[HSE06] Ge2SeTe [Cm]: minimum first-shell distance around Se = 2.613 angstrom, longest center-to-vertex distance in the Se coordination polyhedron = 3.192 angstrom
[LDA] TiPtGeSi [Pmn21] (remark: doubtful: it includes the strain energy of another functional's geometry): enthalpy of formation = -0.53 eV/atom
[LDA] Y2MnZrS6 [R3], spins parallel: atomic volume = 21.4 Å³ per atom
[PBEsol] Ni3AuCu2Sb2 [Amm2]: N(E) within ~0.2 eV of EF = 0.548 states/eV per atom